Cu2MgO4 (Fd-3m) by DFT (PBEsol) => net magnetization 0.0 Bohr magnetons per atom